1. Mg15Cd9Te8Se16 (P1), no spin: HSEsol formation energy -1.05 eV/atom
2. tetragonal Al₃Fe₂ (I4/mmm): r²SCAN volume 12.4 Å³/atom